Calculated properties

Formula  Symmetry  Case  Functional  Remark  Result  measured
marcasite-type RuAs2  -  +1.5% uniaxial strain along [010]  WC  -  lowest optical phonon at the zone centre (negative if imaginary) 124.0 cm⁻¹  -
MoW2GeSi5  Cm  +3% biaxial strain in the (100) plane  rVV10  -  computed band gap 0.00 eV  -
HfSiO4  P2  -  PBEsol  -  computed smallest direct gap 4.684 eV  -
MnTiCa2O6  P4/mmm  at 12 GPa  revPBE  not the ground state; doubtful  density of states within about 0.2 eV of the Fermi level 0.041 states/eV per atom; spin polarisation near the Fermi level 96.37 %  -
Si-XII  -  -  EDIP (force field)  doubtful: it relaxed to a cell whose proportions differ from the given one's by over 8%  shear modulus (Hill average) 12.37 GPa; Young's modulus (Hill average) 35.65 GPa; energy relative to the Ia-3 structure 47.88 meV/atom; Poisson's ratio (Hill average) 0.441; Vickers hardness (empirical estimate) 1.867 GPa; longitudinal speed of sound in a polycrystal 6.840 km/s  Si (Fd-3m): shear modulus = 68.1 GPa (isotropic-solid value), Young's modulus = 162 GPa, longitudinal speed of sound = 9 km/s (anisotropic); Si (diamond cubic, Fd-3m): Poisson's ratio = 0.28 (300 K, (100) orientation); Si (diamond, Fd-3m): Knoop hardness = 1150 kgf/mm² (300 K)
Mg3Zn2S5  Immm  -1% uniaxial strain along [010]  PBE  -  volume 17.5 Å³ per atom  -
chalcopyrite CuInS2  I-42d  -2% biaxial strain in the (100) plane  PET-OMat-S (machine-learned potential)  -  energy relative to the unstrained cell 3.809 meV/atom; mean in-plane stress, positive in tension -1.408 GPa  -
InLiO  P4/mmm  -0.8% biaxial strain in the (110) plane  LDA  without LO-TO splitting  highest zone-center phonon frequency 375 cm⁻¹  -
AlTlH4  I4/mcm  +3% biaxial strain in the (001) plane  PBE  doubtful: the gap is so narrow that the bands may be inverted  mean electron effective mass 0.29 electron masses  -
InLiCl4  R-3m  at 6 GPa  PBEsol  -  volume 19.2 Å³ per atom  -
zinc-blende GaAs  F-43m  -  PBEsol  -  lattice constant a 5.663 Å; density 5.290 g/cm³; mean distance to the nearest neighbour 2.452 Å  a = 5.653 Å (zincblende, 300 K), density = 5.31 g/cm³ (zincblende, 300 K)
TiSF2  P4/mmm  on the lattice of HfSF2  r2SCAN  -  shear modulus (Hill average) 41.86 GPa; Young's modulus (Hill average) 95.76 GPa; elastic constant C12 -2.31 GPa; elastic constant C13 4.94 GPa; elastic constant C33 165.5 GPa  -
Cd2K3Cl7  I4/mmm  -  MACE-MPA-0 (machine-learned potential)  -  volume 30.5 Å³ per atom  -
HfBaSi3O9  P-6c2  +1.6% biaxial strain in the (0001) plane  HSE06@PBE  -  computed smallest direct gap 6.466 eV  -
SnSeTe  -  nanosheet  r2SCAN  -  mean distance to the nearest neighbour 2.816 Å; height between the outermost atoms 3.322 Å; lattice constant a 3.985 Å; mean distance from the Sn site to its 6 nearest neighbours 2.839 Å  -
CuGeAl2S5  P3m1  -  LAK  -  density of states within about 0.2 eV of the Fermi level 0.340 states/eV per atom  -
wurtzite MgSe  -  +3% biaxial strain in the (11-20) plane  PBEsol  -  computed smallest direct gap 2.268 eV  unstrained MgSe (zinc blende, F-43m): band gap = 4.05 eV (300 K)
CuCo  Pm-3m  -  SevenNet-l3i5 (machine-learned potential)  -  energy relative to the Cm structure 157.8 meV/atom  -
Al2LaYO6  P-3m1  -  r2SCAN  -  volume 12.6 Å³ per atom  -
SnSiGe2  Cm  -1% biaxial strain in the (100) plane  PBEsol  -  lattice constant a 13.65 Å; lattice constant b 4.078 Å; lattice constant c 11.56 Å; density 4.977 g/cm³; mean distance to the nearest neighbour 2.471 Å; shortest distance from Sn to its first shell of neighbours 2.569 Å  -
magnesite (MgCO3)  R-3c  -  GW (G0W0 from PBEsol)  -  computed band gap 8.23 eV  -
Ga2SeS  P-6m2  +1% uniaxial strain along [1-100]  PET-OMAD-S+D3(BJ) (machine-learned potential)  -  volume 21.7 Å³ per atom  -
FeAsS  P21/c  -1.5% biaxial strain in the (100) plane  PBE  doubtful; without LO-TO splitting  highest zone-center phonon frequency 467 cm⁻¹  -
Pb2SnTiO6  I4mm  -  SevenNet-0 (machine-learned potential)  -  lowest optical phonon at the zone centre (negative if imaginary) -70.36 cm⁻¹  -
InGaAlP3  P3m1  +1% biaxial strain in the (0001) plane  TASK  -  mean electron effective mass 0.19 electron masses  -
IrLaGe  I4_1md  +0.8% uniaxial strain along [001]  PET-OMat-S (machine-learned potential)  -  volume 23.1 Å³ per atom  -
AlScO3  R32  +2% uniaxial strain along [0001], other dimensions held  PBEsol  -  mean distance to the nearest neighbour 1.969 Å; shortest distance from O to its first shell of neighbours 1.921 Å; longest distance from O to its first shell of neighbours 2.022 Å  -
Hf3Al4C6  R-3m  -  PBE+rVV10L  -  density of states within about 0.4 eV of the Fermi level 0.142 states/eV per atom  -
TaLuO4  P-4m2  -  PBE  doubtful: it includes the strain energy of another functional's geometry  formation energy -3.06 eV per atom  -
Mo2Ru  I4/mmm  -  PBE  -  density of states within about 0.2 eV of the Fermi level 0.768 states/eV per atom; mean Fermi velocity 6.120 10⁵ m/s  -
ferroelectric TaLiO3  -  -2.4% biaxial strain in the (11-20) plane  LDA  -  energy relative to the unstrained cell 12.19 meV/atom; mean in-plane stress, positive in tension -8.160 GPa  -
MoYSe3  P3m1  +1.5% uniaxial strain along [11-20]  PBE+D3(BJ)  -  lattice constant a 3.942 Å; lattice constant c 9.495 Å; density 5.425 g/cm³; mean distance to the nearest neighbour 2.555 Å; shortest distance from Y to its first shell of neighbours 2.734 Å; longest distance from Y to its first shell of neighbours 2.902 Å  -